| Compound | Case | Theory | Remark | Integrated spin magnetization in the atom's Voronoi volume [electrons] |
|---|---|---|---|---|
| β-silicon nitride | Tc dopant on a Si site (Tc_Si), charge 0, spin 1/2, about Cs symmetry, nucleus: Si with 4 N at 1.71 to 1.75 Å, 3.01 Å from the atom with the most spin, mean of 2 alike | PBEsol on HSE06 geometries | - | 0.005 |
| 4H-silicon carbide | interstitial Ir (Irᵢ), 4H polytype, charge +2, spin 1/2, about Cs symmetry, nucleus: Si with 4 C at 1.86 to 1.88 Å, 4.03 Å from the atom with the most spin | PBEsol on HSE06 geometries | this charge is never the stable one; sensitive to the k-mesh | 0.036 |